KRuO3 (P21/c); MACE-MPA-0 (machine-learned potential); bulk modulus 21 GPa
RbCdInI4Br2 (C2, No. 5); GGA-PBEsol; bulk modulus 12 GPa
Ba3Si2GeO9 (R-3m, No. 166); r2SCAN meta-GGA; bulk modulus 141 GPa
Sr2Zn6In (P-3m1, No. 164); SevenNet-l3i5 (machine-learned potential); bulk modulus 40 GPa
VCo4Ga3 (I4/mmm, No. 139); r2SCAN meta-GGA; bulk modulus 196 GPa
Ca4Ru4B3C (I4mm, No. 107); PET-MAD-S 1.6 (machine-learned potential); bulk modulus 42 GPa
rutile ruthenium oxide; r2SCAN meta-GGA; bulk modulus 285 GPa [lab value: bulk modulus 270 GPa]
Ti6MoWFe4 (I4/mmm); MACE-MPA-0 (machine-learned potential); bulk modulus 181 GPa
TiSbP3 (Pm); r2SCAN meta-GGA; bulk modulus 90 GPa
ScSbSe2Te (Cm, No. 8); rVV10; bulk modulus 35 GPa
Li2TlMnBr6 (P-1, No. 2); PET-OMat-S (machine-learned potential); bulk modulus 13 GPa
Y6In2NO (Fm-3m, No. 225); HSE06 hybrid DFT; bulk modulus 89 GPa